First-principles data

GGA-PBEsol gives MgSi11C11 (P3m1, No. 156) a ΔHf of -0.23 eV/atom.

linear response in r2SCAN predicts that LiLaMg2 (Cmcm) has an EPC constant λ calculated with r2SCAN of 0.47.

r²SCAN predicts that Zn3GaAl4 (R-3m) has a ΔHf of 0.04 eV/atom.

DD-RSH-CAM with spin-orbit coupling predicts that beta-K2SO4-type dibarium silicate has a calculated excess of the smallest direct bandgap over the fundamental bandgap at the DD-RSH-CAM level of 0.00 eV.

r²SCAN predicts that Cs2Cl (P4/nmm) has an electron-phonon resistivity at 300 K along the direction of highest conductivity of 13.08 uOhm cm.

HSE gives BaPt4Si6P6 (R-3, No. 148) a calculated band gap of 0.15 eV.

r²SCAN predicts that germanium ditelluride (Fdd2, No. 43) has a ΔHf of -0.04 eV/atom.

HSE gives AgAsSe2 (R-3) a calculated Eg^dir of 1.76 eV. Measurements on AgAsSe2 (rocksalt (B1), Fm-3m) find a band gap of 0.9 eV.